According to r2SCAN+rVV10, SrGe5Br12 (C2/m) has an effective hole mass for density of states calculations of 6.6 m0, an effective DOS N_v (T = 300 K) of 4.3e+20 cm⁻³ and a ΔE(VB1–VB2) of 0.01 eV.
According to r2SCAN+rVV10, Dy(NO3)3 (P21/c) has an effective hole mass for density of states calculations of 11 m0, an effective DOS N_v (T = 300 K) of 9e+20 cm⁻³ and a ΔE(VB1–VB2) of 0.00 eV.
According to r2SCAN+rVV10, monoclinic C10H14CuIS2 (C2/m) has an effective hole mass for density of states calculations of 13 m0, an effective DOS N_v (T = 300 K) of 1.1e+21 cm⁻³ and a ΔE(VB1–VB2) of 0.03 eV.
At the r2SCAN+rVV10 level, triclinic CuTc2O8 (P-1) shows an effective hole mass for density of states calculations of 13 m0, an effective DOS N_v (T = 300 K) of 1.2e+21 cm⁻³ and an energy separation to the next valence band of the same spin of 0.36 eV.
At the r2SCAN+U+rVV10 level, monoclinic SnV2Br6 (C2/m) shows an effective hole mass for density of states calculations of 3.2 m0, an effective DOS N_v (T = 300 K) of 1.4e+20 cm⁻³ and an energy separation to the next valence band of the same spin of 0.34 eV.
At the r2SCAN+U+rVV10 level, monoclinic VClF (C2/m) shows an effective hole mass for density of states calculations of 13 m0, an effective DOS N_v (T = 300 K) of 1.1e+21 cm⁻³ and an energy separation to the next valence band of the same spin of 0.11 eV.
According to r2SCAN+rVV10, monoclinic NbSe2I2 (C2/m) has an effective hole mass for density of states calculations of 3.7 m0, an effective DOS N_v (T = 300 K) of 1.8e+20 cm⁻³ and a ΔE(VB1–VB2) of 0.53 eV.
At the r2SCAN+rVV10 level, orthorhombic magnesium formate dihydrate (Pbca) shows an effective hole mass for density of states calculations of 9.8 m0, an effective DOS N_v (T = 300 K) of 7.7e+20 cm⁻³ and a ΔE(VB1–VB2) of 0.00 eV.
At the r2SCAN+rVV10 level, Ge7F16 (Cc) shows an effective hole mass for density of states calculations of 7.3 m0, an effective DOS N_v (T = 300 K) of 4.9e+20 cm⁻³ and a ΔE(VB1–VB2) of 0.05 eV.
According to r2SCAN+rVV10, C6H18HgMnN4Sb2Se5 (P-1) has an effective hole mass for density of states calculations of 6.4 m0, an effective DOS N_v (T = 300 K) of 4e+20 cm⁻³ and an energy separation to the next valence band of the same spin of 0.11 eV.
According to r2SCAN+rVV10, alpha-germanium selenide has an effective hole mass for density of states calculations of 1.3 m0, an effective DOS N_v (T = 300 K) of 3.8e+19 cm⁻³ and a ΔE(VB1–VB2) of 0.36 eV.
At the r2SCAN+rVV10 level, monoclinic GaCrSe3 (P21/m) shows an effective hole mass for density of states calculations of 1.6 m0, an effective DOS N_v (T = 300 K) of 5.3e+19 cm⁻³ and an energy separation to the next valence band of the same spin of 0.08 eV.
At the r2SCAN+rVV10 level, orthorhombic molybdenum difluoride dioxide (Cmcm) shows an effective hole mass for density of states calculations of 5.3 m0, an effective DOS N_v (T = 300 K) of 3e+20 cm⁻³ and a ΔE(VB1–VB2) of 0.00 eV.
According to HSE06, orthorhombic Ba4Ir3O10 (Cmce) has an effective hole mass for density of states calculations of 2.8 m0 and an effective DOS N_v (T = 300 K) of 1.1e+20 cm⁻³.
According to r2SCAN+rVV10, orthorhombic Zn2(TeO3)Br2 (Pccn) has an effective hole mass for density of states calculations of 10 m0, an effective DOS N_v (T = 300 K) of 8.5e+20 cm⁻³ and a ΔE(VB1–VB2) of 0.00 eV.
At the r2SCAN+rVV10 level, monoclinic YInI6 (C2) shows an effective hole mass for density of states calculations of 1.7 m0, an effective DOS N_v (T = 300 K) of 5.7e+19 cm⁻³ and a ΔE(VB1–VB2) of 0.04 eV.
According to r2SCAN+rVV10, LiSb2F7 (Pnma) has an effective hole mass for density of states calculations of 7.6 m0, an effective DOS N_v (T = 300 K) of 5.2e+20 cm⁻³ and a ΔE(VB1–VB2) of 0.00 eV.
According to HSE06 + SOC, Bi2OSe2 (P4/nmm) has an effective hole mass for density of states calculations of 1.1 m0 and an effective DOS N_v (T = 300 K) of 3e+19 cm⁻³.
According to r2SCAN+rVV10, monoclinic Sn5O6 (P21/c) has an effective hole mass for density of states calculations of 1.7 m0, an effective DOS N_v (T = 300 K) of 5.8e+19 cm⁻³ and a ΔE(VB1–VB2) of 0.04 eV.
At the r2SCAN+rVV10 level, orthorhombic Tl2CdGeO4 (Pmn21) shows an effective hole mass for density of states calculations of 1.1 m0, an effective DOS N_v (T = 300 K) of 3e+19 cm⁻³ and a ΔE(VB1–VB2) of 0.78 eV.
At the r2SCAN+rVV10 level, triclinic niobium tribromide (P-1) shows an effective hole mass for density of states calculations of 3.5 m0, an effective DOS N_v (T = 300 K) of 1.6e+20 cm⁻³ and a ΔE(VB1–VB2) of 1.09 eV.
At the r2SCAN+rVV10 level, orthorhombic RbOsCl2F6 (Pmmn) shows an effective hole mass for density of states calculations of 17 m0, an effective DOS N_v (T = 300 K) of 1.7e+21 cm⁻³ and an energy separation to the next valence band of the same spin of 0.00 eV.
At the r2SCAN+rVV10 level, monoclinic YBiS3 (P21/m) shows an effective hole mass for density of states calculations of 1.1 m0, an effective DOS N_v (T = 300 K) of 3e+19 cm⁻³ and a ΔE(VB1–VB2) of 0.30 eV.
According to r2SCAN+rVV10, TlHgIF2 (P21/m) has an effective hole mass for density of states calculations of 1.2 m0, an effective DOS N_v (T = 300 K) of 3.2e+19 cm⁻³ and a ΔE(VB1–VB2) of 0.19 eV.
According to r2SCAN+rVV10, monoclinic AuSbSe (Pc) has an effective hole mass for density of states calculations of 0.94 m0, an effective DOS N_v (T = 300 K) of 2.3e+19 cm⁻³ and a ΔE(VB1–VB2) of 0.96 eV.
At the r2SCAN+rVV10 level, monoclinic NpO2Cl (P21/m) shows an effective hole mass for density of states calculations of 16 m0, an effective DOS N_v (T = 300 K) of 1.6e+21 cm⁻³ and an energy separation to the next valence band of the same spin of 0.02 eV.
At the r2SCAN+rVV10 level, monoclinic thorium tritelluride (P21/m) shows an effective hole mass for density of states calculations of 1.9 m0, an effective DOS N_v (T = 300 K) of 6.7e+19 cm⁻³ and a ΔE(VB1–VB2) of 0.01 eV.
According to r2SCAN+rVV10, orthorhombic Al(SH)S (Cmc21) has an effective hole mass for density of states calculations of 1.7 m0, an effective DOS N_v (T = 300 K) of 5.5e+19 cm⁻³ and a ΔE(VB1–VB2) of 0.63 eV.
At the r2SCAN+rVV10 level, triclinic rhenium ditelluride (P-1) shows an effective hole mass for density of states calculations of 1.8 m0, an effective DOS N_v (T = 300 K) of 6.3e+19 cm⁻³ and a ΔE(VB1–VB2) of 0.29 eV.
According to r2SCAN+rVV10, monoclinic C4H7LiO2 (P21/c) has an effective hole mass for density of states calculations of 18 m0, an effective DOS N_v (T = 300 K) of 2e+21 cm⁻³ and a ΔE(VB1–VB2) of 0.00 eV.
At the r2SCAN+rVV10 level, monoclinic VS2Br2 (C2/m) shows an effective hole mass for density of states calculations of 7.3 m0, an effective DOS N_v (T = 300 K) of 5e+20 cm⁻³ and an energy separation to the next valence band of the same spin of 0.00 eV.
According to r2SCAN+U+rVV10, triclinic Cr2AmF12 (P-1) has an effective hole mass for density of states calculations of 5.3 m0, an effective DOS N_v (T = 300 K) of 3e+20 cm⁻³, an energy separation to the next valence band of the same spin of 0.03 eV and a magnitude of the VBM offset between spin channels of 1.65 eV.